With r²SCAN, we obtain for AlGaN2 (space group P3m1) (3 + 3 superlattice) a polycrystalline shear wave velocity of 5.079 km/s and a Debye characteristic temperature from elastic data of 757.0 K.
Calculations on BPdPt (space group Pmn21, no. 31) (1 + 1 superlattice) with HSE06 yield a polycrystalline shear wave velocity of 2.010 km/s and a Debye characteristic temperature from elastic data of 288.9 K.